Computed values

formula  system  theory  remark  result
amorphous phase of GeSe  reaction Ge-Ge + H2 → Ge-H + H-Ge of one molecule with one Ge-Ge bond, at one 2.7 Å bond picked for a low transition state, with the attacked Ge bonded to 3 Se and 1 Ge, and the leaving Ge to 2 Se and 2 Ge at angles of 101°, 113° and 127° to the bond, with the molecule beside it, before it reacts  r2SCAN+rVV10  a learned potential made the glass; other bonds change too  Bader charge of the attacked Ge 0.70 e; Bader charge of the leaving Ge 0.54 e; Bader charge of the molecule's attacking H 0.01 e; Bader charge of the transferred H -0.06 e
amorphous phase of GeSe2  reaction Ge-Se + HF → Ge-F + H-Se of one molecule with one Ge-Se bond, at one 2.4 Å Ge–Se bond picked for a low product, with the attacked Ge bonded to 4 Se, and the leaving Se to 2 Ge at 79° to the bond, before the molecule arrives  r2SCAN+rVV10  a learned potential made the glass  Bader charge of the attacked Ge 0.99 e; Bader charge of the leaving Se -0.50 e